HSE06 run on BiSb3Se3Te3 (space group R3m), under biaxial strain of +0.8% in the (001) plane (remark: doubtful: the step to a band edge, which was taken from another method's bands, may not hold here) finished: calculated lowest direct bandgap = 0.251 eV
PBEsol run on CoFe (space group Pm-3m), uniaxial [111] strain of -1% finished: mean density of states in a window of roughly ±0.2 eV centred on EF = 0.755 states/eV per atom, spin polarization near EF = -65.20 %, maximum site-projected spin moment = 2.674 μB, ΔE vs. the undeformed cell = 1.292 meV/atom, uniaxial tensile stress (negative in compression) = -3.737 GPa [experiment: unstrained CoFe (Pm-3m): ordered moment 2.9 μB (for Fe, ordered alloy, neutron diffraction and magnetometer)]
PBEsol run on B2 CoAl (space group Pm-3m) finished: bulk modulus B = 194 GPa [experiment: bulk modulus 162 GPa (CsCl type)]
GLLB-SC run on TlF (thallium fluoride), 2D form finished: electron effective mass = 0.39 m_e